Compound & System & Functional & Remark & Bader charge of Ni (ground state) [e] & Bader charge of Ni (with the core hole, counting its charge) [e] \\
\hline
bare (010) surface of NiSi (space group Pnma, b < a and b < c) & surface Ni atom (bonded to 4 Si, and to Cl and Hf of the adsorbate; 0.3 Å above the adsorbate-free surface's top heavy atom) beside intact adsorbed HfCl4, coverage 0.89 per nm² & r2SCAN on r2SCAN+rVV10 geometries & the thin slab distorts; the surface is metastable, as it has a lower form & -0.33 & 0.04 \\